DFT results

## a-SiO2 (4.1 OH/nm²), C atom (in a molecule with no bond to the surface; bonded to 2 O and C) of intact adsorbed tBuCOOH, adsorbed at a surface density of 0.69 × 10¹⁴ per cm²
r2SCAN+rVV10 results
remark: one small patch, and a learned potential made the glass; the surface is metastable, as it has a lower form
minimum C–O bond length: 1.23 Å
longest C–O bond: 1.32 Å
r(C-C): 1.51 Å
vertical offset Δz from the highest non-H atom of the pre-adsorption surface: -0.2 Å